Computed values

## tetragonal AuTlF4 in I4/mcm, tetragonal
HSE06 hybrid DFT results
net moment: 0.00 μB/atom

## rhombohedral Bi3Sn3Au2Mg in R3m, rhombohedral
r2SCAN meta-GGA results
net moment: 0.00 μB/atom

## Na4BaBi2 in R-3m
r2SCAN+rVV10 results
net moment: 0.00 μB/atom

## cubic Rh4BaP12 in Im-3, cubic
GGA-PBE results
net moment: 0.00 μB/atom

## tetragonal HgSe in I4, tetragonal
r2SCAN meta-GGA results
net moment: 0.00 μB/atom

## YFe4P12 in Im-3
r2SCAN meta-GGA results
net moment: 0.00 μB/atom

## triclinic CoNiF6 in P-1, triclinic
r2SCAN+U results
net moment: 0.12 μB/atom

## cubic ordered YSb0.5As0.5 in Fd-3m, cubic
r2SCAN+rVV10 results
net moment: 0.00 μB/atom

## orthorhombic In3Ho5 in Pbam, orthorhombic
r2SCAN meta-GGA results
remark: 4f moments left out
net moment: 0.00 μB/atom

## rhombohedral Co3Ca2O8 in R-3m, rhombohedral
r2SCAN meta-GGA results
remark: the magnetic order is undecided
net moment: 0.23 μB/atom

## orthorhombic Au2BaP4 in C222, orthorhombic
r2SCAN meta-GGA results
net moment: 0.00 μB/atom

## rhombohedral RbSbF6 in R-3, rhombohedral
HSE06 hybrid DFT results
net moment: 0.00 μB/atom

## Si9C6N4 in Cm
GGA-PBE results
net moment: 0.00 μB/atom

## tetragonal CuKC2 in P42/mmc, tetragonal
r2SCAN meta-GGA results
net moment: 0.00 μB/atom

## monoclinic MnNa3I2Cl3 in P2/m, monoclinic
r2SCAN+U results
remark: the magnetic order is undecided
net moment: 0.56 μB/atom

## rhombohedral ThYAsTe2 in R3m, rhombohedral
r2SCAN+rVV10 results
net moment: 0.00 μB/atom